With SOGGA, we obtain for Ti<sub>13</sub>Si<sub>3</sub> in Pmm2 a D(E) averaged from about 0.4 eV below to about 0.4 eV above E<sub>F</sub> of 1.080 states/eV per atom.
With DFT-PBEsol, we obtain for Ba<sub>3</sub>Sc<sub>2</sub>Bi<sub>4</sub> in C2/m a formation energy per atom of -0.82 eV atom⁻¹.
With r2SCAN+rVV10, we obtain for GeO (germanous oxide) in Pmn2<sub>1</sub> a formation energy per atom of -1.22 eV atom⁻¹. As measured, GeO (phase not stated) has a formation enthalpy of -261.9 kJ/mol (298.15 K, brown form).
With r2SCAN+D3(BJ), we obtain for a neutral Nb-on-Mo antisite in NbWMoS6 in P3m1 (36-atom cell) an average nearest-neighbor outward relaxation at the defect site of 0.028 Å and a largest displacement of a host atom of 0.038 Å.